Computed values

ZrWSn2S8 (space group C2/m) by PET-MAD-S 1.6 (machine-learned potential) => energy of formation -0.84 eV/atom